LAK with a full core hole on r2SCAN geometries run on amorphous InGaZnO4, O atom (neighbours Ga at 1.93 Å (which has 5 O), Zn at 2.15 Å (4 O), In at 2.23 Å (6 O), In at 2.23 Å (4 O); 2.47 Å from the defect) at an O vacancy (charge +2; the missing O was bonded to 1 In, 1 Ga and 1 Zn; nearest metals Ga at 2.1 Å, Zn at 2.1 Å, In at 2.5 Å, Ga at 3.0 Å and Zn at 3.4 Å), 1 eV broadening, energy scale calibrated to ZnO's measured peak (remark: not checked against measurements; a learned potential made the glass) finished: O K-edge absorption cross section at the 1st of 4 peaks = 1.07 Mb, O K-edge XAS intensity at the top of peak 2 of 4 (as a cross section) = 0.99 Mb, σ_abs at the 3rd of 4 O K-edge peaks = 0.54 Mb, O K-edge XAS peak cross-section (peak 4 of 4) = 0.47 Mb